harmonic transition-state theory on r2SCAN+rVV10//rev-vdW-DF2 gives the reaction Ti(CH3)(NH3)Cp2* → Ti(CH3)Cp2* + NH3* on N/Ti-terminated TiN(100) (remark: the same calculation in rev-vdW-DF2 missed its lab check on barriers) a log10 of the rate constant of the forward reaction in s⁻¹ at 200 °C of 10.6, a log10 of the rate constant of the forward reaction in s⁻¹ at 300 °C of 11.2, a log10 of the rate constant of the forward reaction in s⁻¹ at 400 °C of 11.5 and a common logarithm of the rate constant of the back reaction in s⁻¹ per site, at 300 °C and unit coverages of 2.0.
harmonic transition-state theory on RPBE//rev-vdW-DF2 gives the reaction Ni(Me-amd)2* → Ni(CH3NC(CH3)NCH2)(Me-amd)* + H* on Al-terminated Ni2Al3(10-11) (Me-amd: N,N'-dimethylacetamidinate) (remark: the barrier may be too low, as DFT didn't follow the whole path) a log10 of the rate constant of the forward reaction in s⁻¹ at 200 °C of 0.7, a log10 of the rate constant of the forward reaction in s⁻¹ at 300 °C of 2.9, a log10 of the rate constant of the forward reaction in s⁻¹ at 400 °C of 4.5, a common logarithm of the rate constant of the back reaction in s⁻¹ per site, at 300 °C and unit coverages of -2.0 and a log10 γ at 300 °C, γ = reaction probability per gas-surface collision of 0.0.
harmonic transition-state theory on optB88-vdW//rev-vdW-DF2 gives the reaction Sc(Me-amd)2* → Sc(Me-amd)* + Me-amd* on Sc/Si-terminated ScSi(010) (axes c < a < b) (Me-amd: N,N'-dimethylacetamidinate) (remark: the same calculation in rev-vdW-DF2 missed its lab check on barriers; the saddle has no imaginary mode on a rigid slab; the barrier may be too low, as DFT didn't follow the whole path; the saddle is mainly another motion than the bond's breaking) a log10 of the rate constant of the forward reaction in s⁻¹ at 200 °C of -14.2, a log10 of the rate constant of the forward reaction in s⁻¹ at 300 °C of -9.5, a log10 of the rate constant of the forward reaction in s⁻¹ at 400 °C of -6.2 and a common logarithm of the rate constant of the back reaction in s⁻¹ per site, at 300 °C and unit coverages of 1.1.
harmonic transition-state theory on RPBE//rev-vdW-DF2 gives the reaction HMe-amd* → Me-amd* + H* on Ni/Si-terminated NiSi(010) (axes b < a < c) (HMe-amd: N,N'-dimethylacetamidine, Me-amd: N,N'-dimethylacetamidinate) a log10 of the rate constant of the forward reaction in s⁻¹ at 200 °C of 6.7, a log10 of the rate constant of the forward reaction in s⁻¹ at 300 °C of 7.9, a log10 of the rate constant of the forward reaction in s⁻¹ at 400 °C of 8.8, a common logarithm of the rate constant of the back reaction in s⁻¹ per site, at 300 °C and unit coverages of 0.6 and a log10 γ at 300 °C, γ = reaction probability per gas-surface collision of -6.0.
harmonic transition-state theory on r2SCAN+rVV10//rev-vdW-DF2 predicts that the ALD surface step MoO2Br2* + Al* → MoO2Br* + AlBr* on Mo(321) with 5.4 nm⁻² of preadsorbed Al (1.11 nm² surface supercell) (remark: the same calculation in rev-vdW-DF2 missed its lab check on clean surfaces' barriers; it may split as it lands; may be too fast, as any rise to the separated fragments isn't counted) has a log10 of the forward rate constant in site⁻¹ s⁻¹ at 200 °C and unit coverages of 8.5, a log10 of the forward rate constant in site⁻¹ s⁻¹ at 300 °C and unit coverages of 9.2 and a log10 of the forward rate constant in site⁻¹ s⁻¹ at 400 °C and unit coverages of 9.7.
harmonic transition-state theory on rev-vdW-DF2 gives the reaction Al(CH3)ClF* → Al(CH3)F* + Cl* on Al/Ru-terminated RuAl(110) (remark: this method missed its lab check on barriers) a log10 of the rate constant of the forward reaction in s⁻¹ at 200 °C of 11.6, a log10 of the rate constant of the forward reaction in s⁻¹ at 300 °C of 11.8, a log10 of the rate constant of the forward reaction in s⁻¹ at 400 °C of 11.9, a common logarithm of the rate constant of the back reaction in s⁻¹ per site, at 300 °C and unit coverages of 11.8 and a log10 γ at 300 °C, γ = reaction probability per gas-surface collision of 0.0.
harmonic transition-state theory on optB88-vdW//rev-vdW-DF2 predicts that the reaction NH3* + O* → NH2* + OH* on Ir(100) (remark: the same calculation in rev-vdW-DF2 missed its lab check on barriers; a lower minimum lies just before the saddle) has a log10 of the forward rate constant in site⁻¹ s⁻¹ at 200 °C and unit coverages of 6.9, a log10 of the forward rate constant in site⁻¹ s⁻¹ at 300 °C and unit coverages of 7.8 and a log10 of the forward rate constant in site⁻¹ s⁻¹ at 400 °C and unit coverages of 8.4.
harmonic transition-state theory on RPBE//rev-vdW-DF2 gives the reaction chd* → cyclo[CH2CHCHCHCHCH]* + H* on Rh(111) precovered with 1.9 acac per nm² (1.57 nm² cell, acac: acetylacetonate, chd: 1,3-cyclohexadiene) (remark: may be too fast, as any rise to the separated fragments isn't counted) a log10 of the rate constant of the forward reaction in s⁻¹ at 200 °C of 9.0, a log10 of the rate constant of the forward reaction in s⁻¹ at 300 °C of 9.7 and a log10 of the rate constant of the forward reaction in s⁻¹ at 400 °C of 10.3.
harmonic transition-state theory on r2SCAN+rVV10//rev-vdW-DF2 gives the transfer of one chlorine atom from NiCl2* to the surface, leaving NiCl*, on NiAl(110) (Al/Ni-terminated, 7.5 preadsorbed CH3/nm²) (0.94 nm² surface supercell) (remark: the same calculation in rev-vdW-DF2 missed its lab check on clean surfaces' barriers; the layer rearranges into a higher form than its reference, and a lower one may exist; the layer has a lower arrangement that the search missed; the saddle has no imaginary mode on a rigid slab; the barrier may be too low, as DFT didn't follow the whole path) a log10 of the rate constant of the forward reaction in s⁻¹ at 200 °C of 6.8, a log10 of the rate constant of the forward reaction in s⁻¹ at 300 °C of 7.8 and a log10 of the rate constant of the forward reaction in s⁻¹ at 400 °C of 8.6.
harmonic transition-state theory on r2SCAN+rVV10//rev-vdW-DF2 predicts that the reaction Ru(PhEt)(chd)* → Ru(PhEt)* + chd* on Ru(10-15) precovered with 5.9 CO per nm² (1.69 nm² cell, PhEt: ethylbenzene, chd: 1,3-cyclohexadiene) (remark: the same calculation in rev-vdW-DF2 missed its lab check on clean surfaces' barriers; a bond is so stretched that an adsorbate may be little more than its pieces; an adsorbate's ring lies on the surface, and has nearly left its metal; the barrier may be far too high, as the path may not begin at the reactant's lowest pose; the barrier may be far too high, as the top wasn't joined to the reactant; no saddle, as the path falls straight to the products; may be too fast, as any rise to the separated fragments isn't counted) has a log10 of the rate constant of the forward reaction in s⁻¹ at 200 °C of 4.1, a log10 of the rate constant of the forward reaction in s⁻¹ at 300 °C of 5.8 and a log10 of the rate constant of the forward reaction in s⁻¹ at 400 °C of 6.9.
harmonic transition-state theory on optB88-vdW//rev-vdW-DF2 gives the reaction Si3H8* → SiH3SiH2* + SiH3* on Ru/Si-terminated CsCl-type RuSi(110) precovered with 6.2 CO per nm² (0.97 nm² surface supercell) (remark: the same calculation in rev-vdW-DF2 missed its lab check on clean surfaces' barriers; it may split as it lands; the barrier may be too high, as the path starts above the reactants' lowest state; the saddle has no imaginary mode on a rigid slab; the surface itself rearranges) a log10 of the rate constant of the forward reaction in s⁻¹ at 200 °C of 1.4, a log10 of the rate constant of the forward reaction in s⁻¹ at 300 °C of 3.3 and a log10 of the rate constant of the forward reaction in s⁻¹ at 400 °C of 4.6.
harmonic transition-state theory on rev-vdW-DF2 gives the reaction of adsorbed Hf(NH2)F to give adsorbed Hf(HF)(NH) on a slab of HfN(100) terminated by Hf/N (remark: this method missed its lab check on barriers; the path's real top is probably higher; probably too high; only an estimate, as no saddle converged; a reactant or product has no intact minimum) a log10 of the rate constant of the forward reaction in s⁻¹ at 200 °C of -14.8, a log10 of the rate constant of the forward reaction in s⁻¹ at 300 °C of -9.6 and a log10 of the rate constant of the forward reaction in s⁻¹ at 400 °C of -5.9.